Computed values

tetragonal BaCuFeAmO5 (P4mm, tetragonal); r²SCAN+U shifted to the HSE06 gap; calculated absorption threshold measured from the band-gap energy: 0.20 eV; absorption threshold for vertical transitions at α = 10 μm⁻¹: 2.24 eV; α_dir(589 nm): 3.8 per μm; ideal solar cell efficiency for a 0.5 μm thick absorber with direct absorption only: 18.6 %
orthorhombic Ba4Pd3Au (Pmm2, orthorhombic); r2SCAN meta-GGA; modulus of rigidity: 14.8 GPa; Young's modulus (Y): 38.7 GPa; Poisson's ratio ν: 0.31; volumetric mass density: 7.03 g/cc; bulk modulus: 33.3 GPa; universal anisotropy: 0.23
orthorhombic Cr3RhIr2 (Imma, orthorhombic); r2SCAN meta-GGA; product of resistivity and electron mean free path along the least favourable axis: 9.34 ×10⁻¹⁶ Ω m²
tetragonal Pd15PtIn4 (P4/mmm, tetragonal); r2SCAN meta-GGA; number of 5p electrons per indium atom in filled states: 1.9; centre of gravity of the occupied In 5p states with respect to the Fermi energy: -3.63 eV